DFT results

- a-InGaZnO (In:Ga:Zn = 5:1:3), O atom (of a hydroxyl; neighbours In at 2.19 Å (which has 6 O), In at 2.21 Å (6 O), In at 2.44 Å (6 O); H at 0.966 Å; 0.97 Å from the defect) at interstitial H (charge +1; as a hydroxyl; nearest metals Zn at 2.3 Å, In at 2.6 Å, In at 2.7 Å, In at 2.7 Å and Zn at 3.0 Å): r2SCAN with a full core hole (remark: such values missed their lab check; a learned potential made the glass) shift of the onset of the O K-edge absorption (relative to the same atom without the defect) 1.87 eV, shift of the centroid of the O K-edge absorption (relative to the same atom without the defect) 1.00 eV
- a-InGaZnO (In:Ga:Zn = 3:1:2), O atom (neighbours Ga at 1.89 Å (which has 4 O), Ga at 1.90 Å (3 O), Zn at 2.05 Å (4 O), Zn at 2.37 Å (4 O); 2.36 Å from the defect) at an O vacancy (charge 0; the missing O was bonded to 1 In, 1 Ga and 2 Zn; nearest metals Ga at 1.7 Å, In at 1.9 Å, Zn at 2.4 Å, Zn at 2.9 Å and Zn at 2.9 Å): r2SCAN with half a core hole (remark: such values missed their lab check; a learned potential made the glass; includes a lasting rearrangement of the glass) shift of the onset of the O K-edge absorption (relative to the same atom without the defect) -0.10 eV, shift of the centroid of the O K-edge absorption (relative to the same atom without the defect) -0.37 eV
- a-InGaZnO (In:Ga:Zn = 5:1:6), O atom (of a hydroxyl; neighbours Zn at 2.10 Å (which has 4 O), In at 2.28 Å (5 O), In at 2.36 Å (6 O); H at 0.998 Å; 1.0 Å from the defect) at interstitial H (charge +1; as a hydroxyl; nearest metals Zn at 2.5 Å, In at 2.6 Å, In at 2.7 Å, In at 3.1 Å and Ga at 3.2 Å): r2SCAN with a full core hole (remark: such values missed their lab check; a learned potential made the glass) shift of the onset of the O K-edge absorption (relative to the same atom without the defect) 1.78 eV, shift of the centroid of the O K-edge absorption (relative to the same atom without the defect) 0.71 eV
- Ga2O3 (amorphous), O atom (neighbours Ga at 1.83 Å (which has 4 O), Ga at 1.93 Å (4 O), Ga at 2.02 Å (5 O); 2.38 Å from the defect) at an O vacancy (charge 0; the missing O was bonded to 4 Ga; nearest metals Ga at 1.4 Å, Ga at 2.0 Å, Ga at 2.1 Å, Ga at 2.2 Å and Ga at 3.4 Å): LAK with a full core hole on r2SCAN geometries (remark: such values missed their lab check; a learned potential made the glass) shift of the onset of the O K-edge absorption (relative to the same atom without the defect) -0.09 eV, shift of the centroid of the O K-edge absorption (relative to the same atom without the defect) -0.22 eV